Simulation summary

An Al atom (in C2H6Al; bonded to 2 C, and to 5 Cu of the surface) of the adsorbed product of the step AlMe3 → AlMe2* + Me* on clean (110) surface of copper (surface coverage 0.93 nm⁻²) was studied in r²SCAN+rVV10 (remark: the product may have lower forms), where its shortest Al–C bond length equals 1.98 Å, its distance from Al to its farthest bonded C neighbor equals 2.04 Å, its distance from Al to the nearest surface Cu atom equals 2.49 Å, its longest Al–Cu bond length to the surface equals 2.61 Å and its z − z(top heavy atom of the adsorbate-free surface) equals 1.4 Å.